[PBEsol] triclinic In2Al4PSb5 [P1], neutral P_Al (site 1 of 4), relative to the pure elements, supercell of 24 atoms: defect formation energy = 1.61 eV
[r2SCAN+SOC] monoclinic Ge6Si5C3 [Cm], neutral V_Si (site 5 of 5), relative to the pure elements, supercell of 28 atoms (remark: doubtful: it includes the strain energy of another functional's geometry): defect formation energy = 1.96 eV
[PBEsol] orthorhombic Hf2WIrO8 (hafnium tungsten iridium oxide) [Cmm2], neutral V_Hf (site 1 of 2), relative to the pure elements, supercell of 24 atoms: defect formation energy = 8.55 eV
[r2SCAN+rVV10] ScNiAl [P31m], neutral Ni vacancy (9-fold site), 27-atom cell, from the pure elements: defect formation energy = 1.51 eV
[rVV10] trigonal NbW3Se4Te4 [P3m1], neutral W_Se (site 2 of 4), relative to the pure elements, supercell of 36 atoms: defect formation energy = 4.73 eV
[PET-MAD-S 1.6 (machine-learned potential)] ordered PtS1.5Se0.5, neutral S_Se in a sheet, relative to the pure elements, supercell of 36 atoms: defect formation energy = -0.07 eV
[r2SCAN] filled skutterudite CeFe4As12, neutral N_i, relative to the pure elements, supercell of 34 atoms: defect formation energy = 2.34 eV
[PET-OMat-S (machine-learned potential)] AgMnInTe3 [P1], neutral Te interstitial, 36-atom cell, from the pure elements: defect formation energy = 1.22 eV
[optPBE-vdW] monoclinic Mg5NiO6 (magnesium nickel oxide) [C2/m], neutral V_O (site 1 of 2), relative to the pure elements, supercell of 36 atoms: defect formation energy = 6.18 eV
[HSE06] rhombohedral Nb4GaC2 (niobium gallium carbide) [R-3m], neutral Ga_C, relative to the pure elements, supercell of 28 atoms (remark: doubtful: it includes the strain energy of another functional's geometry): defect formation energy = 5.17 eV
[optB88-vdW] LaIrPdGa2 [P4/nmm], neutral Pd vacancy, 30-atom cell, from the pure elements (remark: doubtful: it includes the strain energy of another functional's geometry): defect formation energy = 1.03 eV
[r2SCAN] BaPt2Au3 [P6/mmm], neutral Ba vacancy, 36-atom cell, from the pure elements (remark: doubtful: two programs disagree under PBEsol): defect formation energy = 4.86 eV
[PBEsol] tetragonal Sr2Rh4CuSb3 (strontium rhodium copper antimonide) [P-4m2], neutral Kr_i, relative to the pure elements, supercell of 30 atoms (remark: doubtful: it relaxed to a cell whose proportions differ from the given one's by over 8%): defect formation energy = 5.19 eV
[LDA] ZnTiF6 [Fm-3m], neutral Zn-on-Ti antisite, 32-atom cell, from the pure elements (remark: doubtful: a reported test of magnetic order or of stability may not show what is said of it): defect formation energy = 12.13 eV
[HSE06] tetragonal Pd5InGe (palladium indium germanide) [P4/mmm], neutral V_Ge, relative to the pure elements, supercell of 28 atoms (remark: doubtful: it includes the strain energy of another functional's geometry): defect formation energy = 3.87 eV
[MS2] rhombohedral NiCdF6 (nickel cadmium fluoride) [R-3], neutral Ni_i, relative to the pure elements, supercell of 32 atoms (remark: doubtful: it includes the strain energy of another functional's geometry): defect formation energy = -2.86 eV
[r2SCAN] monoclinic La2Pt3Zn2 intermetallic [P21/m], neutral La_i, relative to the pure elements, supercell of 28 atoms (remark: doubtful: it includes the strain energy of another functional's geometry): defect formation energy = 3.64 eV
[r2SCAN+D3(BJ)-ATM] monoclinic ordered In0.625Al0.375P0.375As0.625 [Pm], neutral V_As (site 4 of 5), relative to the pure elements, supercell of 32 atoms (remark: doubtful: it includes the strain energy of another functional's geometry): defect formation energy = 3.89 eV
[SevenNet-0 (machine-learned potential)] tetragonal Zr2TiIn intermetallic [P4/mmm], neutral V_Ti, relative to the pure elements, supercell of 32 atoms: defect formation energy = 1.08 eV
[HSE06] trigonal MgPb2Se3 (magnesium lead selenide) [P-3m1], neutral V_Se (site 3 of 4), relative to the pure elements, supercell of 48 atoms (remark: doubtful: it includes the strain energy of another functional's geometry): defect formation energy = 2.27 eV
[r2SCAN] monoclinic Cs4HClBr2 [P2/m], neutral Br_Cl, relative to the pure elements, supercell of 32 atoms: defect formation energy = 0.33 eV
[r2SCAN+D3(BJ)-ATM] monoclinic Sc2HfSiO7 [Cm], neutral V_O (site 2 of 5), relative to the pure elements, supercell of 44 atoms: defect formation energy = 6.90 eV
[r2SCAN] rhombohedral ordered Cd0.625Zn0.375Se0.75Te0.25 [R3m], neutral V_Se (site 6 of 6), relative to the pure elements, supercell of 48 atoms: defect formation energy = 3.15 eV
[PBEsol] Sn3S2Se4, neutral Sn_Se (site 2 of 2) in a sheet, relative to the pure elements, supercell of 27 atoms: defect formation energy = 1.16 eV
[PET-MAD-S 1.6 (machine-learned potential)] Ti2PtNiAl2 [P-6m2], neutral Al-on-Pt antisite, 36-atom cell, from the pure elements: defect formation energy = 1.70 eV
[optB88-vdW] LiSr4B3N6 [Im-3m], neutral N vacancy, 28-atom cell, from the pure elements (remark: doubtful: it includes the strain energy of another functional's geometry): defect formation energy = 4.11 eV
[r2SCAN] tetragonal Ti4Fe5Al intermetallic [P4/mmm], neutral V_Ti (14-fold site), relative to the pure elements, supercell of 40 atoms: defect formation energy = 4.05 eV
[PET-OMAD-S (machine-learned potential)] YScAg4 [Cmmm], neutral Ag vacancy (next to 5 Ag, 2 Sc and 3 Y), 36-atom cell, from the pure elements: defect formation energy = 1.24 eV
[LDA] monoclinic HfTiNbSi6 (hafnium titanium niobium silicide) [Cm], neutral V_Si (next to 1 Nb, 5 Si and 4 Ti), relative to the pure elements, supercell of 36 atoms (remark: doubtful: it includes the strain energy of another functional's geometry): defect formation energy = 2.59 eV
[LDA] tetragonal Ca2ZrPd9 intermetallic [P4/mmm], neutral V_Ca, relative to the pure elements, supercell of 24 atoms (remark: doubtful: it includes the strain energy of another functional's geometry): defect formation energy = 4.72 eV
[HSE06+D3(BJ)] Pt5Se8Te2 [P-3m1], neutral Se-on-Pt antisite (site 1 of 3), 45-atom cell, from the pure elements (remark: doubtful: it includes the strain energy of another functional's geometry): defect formation energy = 1.75 eV
[PBEsol] trigonal ordered Ta1.75Nb0.25C [P3m1], neutral V_Ta (site 2 of 7), relative to the pure elements, supercell of 48 atoms: defect formation energy = 5.44 eV